Simulation summary

- Mg$_3$Ir$_2$RhAl$_3$ intermetallic (space group P-62m): DFT (PBEsol) second-order elastic constant C$_{33}$ 179.7 GPa, second-order elastic constant C$_{44}$ 58.95 GPa, polycrystalline Poisson's ratio ν (Hill average) 0.305, speed of sound (longitudinal, polycrystalline) 5.243 km s⁻¹, polycrystalline transverse sound velocity 2.776 km s⁻¹, θ$_D$ from the mean sound velocity 371.9 K
- CoNi$_2$Zn$_3$ intermetallic (space group P4/mmm): hybrid DFT (HSE06) second-order elastic constant C$_{33}$ 223.4 GPa, second-order elastic constant C$_{44}$ 112.6 GPa, polycrystalline Poisson's ratio ν (Hill average) 0.303
- V2Ni3 (space group I4/mmm): DFT (PBEsol) second-order elastic constant C$_{33}$ 339.6 GPa, second-order elastic constant C$_{44}$ 140.2 GPa, polycrystalline Poisson's ratio ν (Hill average) 0.332, speed of sound (longitudinal, polycrystalline) 6.459 km s⁻¹, polycrystalline transverse sound velocity 3.239 km s⁻¹, θ$_D$ from the mean sound velocity 483.4 K
- Al$_4$P$_3$Bi (space group R3m): DFT (PBEsol) second-order elastic constant C$_{33}$ 135.0 GPa, second-order elastic constant C$_{44}$ 26.25 GPa, polycrystalline Poisson's ratio ν (Hill average) 0.317, speed of sound (longitudinal, polycrystalline) 5.411 km s⁻¹, polycrystalline transverse sound velocity 2.803 km s⁻¹, θ$_D$ from the mean sound velocity 329.7 K
- HfTiAu (space group P4/nmm): DFT (PBEsol) second-order elastic constant C$_{33}$ 189.6 GPa, second-order elastic constant C$_{44}$ 76.86 GPa, polycrystalline Poisson's ratio ν (Hill average) 0.324, speed of sound (longitudinal, polycrystalline) 4.165 km s⁻¹, polycrystalline transverse sound velocity 2.124 km s⁻¹, θ$_D$ from the mean sound velocity 269.7 K
- hafnium titanium indium boride HfTi$_2$InB (space group P4/mmm): BEEF-vdW second-order elastic constant C$_{33}$ 303.8 GPa, second-order elastic constant C$_{44}$ 69.81 GPa, polycrystalline Poisson's ratio ν (Hill average) 0.208, speed of sound (longitudinal, polycrystalline) 5.666 km s⁻¹, polycrystalline transverse sound velocity 3.442 km s⁻¹, θ$_D$ from the mean sound velocity 436.7 K
- LaIrAsO (space group P4/nmm): DFT (PBEsol) second-order elastic constant C$_{33}$ 123.8 GPa, second-order elastic constant C$_{44}$ 55.78 GPa, polycrystalline Poisson's ratio ν (Hill average) 0.271, speed of sound (longitudinal, polycrystalline) 4.436 km s⁻¹, polycrystalline transverse sound velocity 2.486 km s⁻¹, θ$_D$ from the mean sound velocity 316.7 K
- cesium rubidium technetium oxide CsRb$_2$TcO$_4$ (space group I-4): HISS second-order elastic constant C$_{33}$ 24.25 GPa, second-order elastic constant C$_{44}$ 10.12 GPa, polycrystalline Poisson's ratio ν (Hill average) 0.352, speed of sound (longitudinal, polycrystalline) 3.067 km s⁻¹, polycrystalline transverse sound velocity 1.465 km s⁻¹, θ$_D$ from the mean sound velocity 173.2 K
- BaHgGa2Al (space group I-4m2): DFT (PBEsol) second-order elastic constant C$_{33}$ 98.44 GPa, second-order elastic constant C$_{44}$ 44.07 GPa, polycrystalline Poisson's ratio ν (Hill average) 0.235, speed of sound (longitudinal, polycrystalline) 3.751 km s⁻¹, polycrystalline transverse sound velocity 2.207 km s⁻¹, θ$_D$ from the mean sound velocity 256.6 K
- cobalt zinc germanide Co$_2$Zn$_2$Ge (space group P-3m1): DFT (PBEsol) second-order elastic constant C$_{33}$ 278.0 GPa, second-order elastic constant C$_{44}$ 50.04 GPa, polycrystalline Poisson's ratio ν (Hill average) 0.319, speed of sound (longitudinal, polycrystalline) 5.369 km s⁻¹, polycrystalline transverse sound velocity 2.769 km s⁻¹, θ$_D$ from the mean sound velocity 391.2 K
- TaNb4N5 (space group P-6m2): hybrid DFT (HSE06) second-order elastic constant C$_{33}$ 887.0 GPa, second-order elastic constant C$_{44}$ 250.3 GPa, polycrystalline Poisson's ratio ν (Hill average) 0.210, speed of sound (longitudinal, polycrystalline) 8.494 km s⁻¹, polycrystalline transverse sound velocity 5.149 km s⁻¹, θ$_D$ from the mean sound velocity 769.7 K
- Rh2B3 (space group P63/mmc): DFT (PBEsol) second-order elastic constant C$_{33}$ 579.5 GPa, second-order elastic constant C$_{44}$ 132.3 GPa, polycrystalline Poisson's ratio ν (Hill average) 0.356, speed of sound (longitudinal, polycrystalline) 6.903 km s⁻¹, polycrystalline transverse sound velocity 3.264 km s⁻¹, θ$_D$ from the mean sound velocity 514.7 K
- B$_2$PAs (space group I-42d): DFT (r2SCAN) second-order elastic constant C$_{33}$ 325.6 GPa, second-order elastic constant C$_{44}$ 178.0 GPa, polycrystalline Poisson's ratio ν (Hill average) 0.127, empirically estimated Vickers hardness 23.47 GPa, speed of sound (longitudinal, polycrystalline) 9.310 km s⁻¹, polycrystalline transverse sound velocity 6.086 km s⁻¹
- Mo$_2$CrMn$_3$ intermetallic (space group R-3m): DFT (PBEsol) second-order elastic constant C$_{33}$ 463.7 GPa, second-order elastic constant C$_{44}$ 102.8 GPa, polycrystalline Poisson's ratio ν (Hill average) 0.341, speed of sound (longitudinal, polycrystalline) 6.876 km s⁻¹, polycrystalline transverse sound velocity 3.377 km s⁻¹, θ$_D$ from the mean sound velocity 491.1 K
- ordered In$_{0.4}$Al$_{0.6}$P (space group I-4m2): PBE0 second-order elastic constant C$_{33}$ 121.3 GPa, second-order elastic constant C$_{44}$ 56.56 GPa, polycrystalline Poisson's ratio ν (Hill average) 0.274, empirically estimated Vickers hardness 6.653 GPa, speed of sound (longitudinal, polycrystalline) 6.406 km s⁻¹, polycrystalline transverse sound velocity 3.574 km s⁻¹
- Sc$_2$CuGa intermetallic (space group P4/mmm): SG4 second-order elastic constant C$_{33}$ 125.6 GPa, second-order elastic constant C$_{44}$ 70.65 GPa, polycrystalline Poisson's ratio ν (Hill average) 0.281, speed of sound (longitudinal, polycrystalline) 5.417 km s⁻¹, polycrystalline transverse sound velocity 2.991 km s⁻¹, θ$_D$ from the mean sound velocity 381.6 K
- CaZnSi$_2$N$_4$ (space group I-4): DFT (PBEsol) second-order elastic constant C$_{33}$ 150.8 GPa, second-order elastic constant C$_{44}$ 125.7 GPa, polycrystalline Poisson's ratio ν (Hill average) 0.300, speed of sound (longitudinal, polycrystalline) 8.019 km s⁻¹, polycrystalline transverse sound velocity 4.285 km s⁻¹, θ$_D$ from the mean sound velocity 637.5 K
- rutile tungsten dioxide (space group P4$_2$/mnm): DFT (PBEsol) second-order elastic constant C$_{33}$ 538.0 GPa, second-order elastic constant C$_{44}$ 153.9 GPa, highest Γ-point phonon frequency of the simulation cell 744.2 cm^-1, polycrystalline Poisson's ratio ν (Hill average) 0.286
- Rb2Cd2H4ClF (space group I4/mmm): rVV10 second-order elastic constant C$_{33}$ 61.07 GPa, second-order elastic constant C$_{44}$ 14.13 GPa, polycrystalline Poisson's ratio ν (Hill average) 0.286, speed of sound (longitudinal, polycrystalline) 3.924 km s⁻¹, polycrystalline transverse sound velocity 2.150 km s⁻¹, θ$_D$ from the mean sound velocity 271.5 K
- lanthanum yttrium ruthenium silicide LaYRu$_2$Si$_2$ (space group P4mm): DFT (PBEsol) second-order elastic constant C$_{33}$ 105.6 GPa, second-order elastic constant C$_{44}$ 32.64 GPa, Drude plasma energy ħω_p averaged over directions 2.903 eV, basal-plane Drude plasma energy ħω_p 2.623 eV, c-axis Drude plasma frequency 3.396 eV, direction-averaged ρλ 18.03 10⁻¹⁶ Ω m²
- YRu2Ga2B (space group P4/mmm): DFT (PBEsol) second-order elastic constant C$_{33}$ 287.3 GPa, second-order elastic constant C$_{44}$ 65.28 GPa, Drude plasma energy ħω_p averaged over directions 3.305 eV, basal-plane Drude plasma energy ħω_p 3.248 eV, c-axis Drude plasma frequency 3.416 eV, direction-averaged ρλ 21.97 10⁻¹⁶ Ω m²
- TaIr3Al2 (space group P4/mmm): DFT (PBEsol) second-order elastic constant C$_{33}$ 414.7 GPa, second-order elastic constant C$_{44}$ 161.7 GPa, Drude plasma energy ħω_p averaged over directions 6.075 eV, basal-plane Drude plasma energy ħω_p 6.063 eV, c-axis Drude plasma frequency 6.099 eV, direction-averaged ρλ 11.83 10⁻¹⁶ Ω m²
- mercury tin selenide HgSn$_4$Se$_5$ (space group I4/m): DFT (PBEsol) second-order elastic constant C$_{33}$ 128.2 GPa, second-order elastic constant C$_{44}$ 12.06 GPa, polycrystalline Poisson's ratio ν (Hill average) 0.346, speed of sound (longitudinal, polycrystalline) 3.446 km s⁻¹, polycrystalline transverse sound velocity 1.671 km s⁻¹, θ$_D$ from the mean sound velocity 189.8 K
- hafnium niobium nitride HfNb$_2$N (space group P4/nmm): DFT (PBEsol) second-order elastic constant C$_{33}$ 327.3 GPa, second-order elastic constant C$_{44}$ 50.79 GPa, polycrystalline Poisson's ratio ν (Hill average) 0.359, speed of sound (longitudinal, polycrystalline) 5.291 km s⁻¹, polycrystalline transverse sound velocity 2.484 km s⁻¹, θ$_D$ from the mean sound velocity 339.5 K